## Ag15Cl3P4S16 [I-43d, No. 220], biaxially strained by -3% in the (110) plane
vdW-DF2 results
calculated band gap: 1.52 eV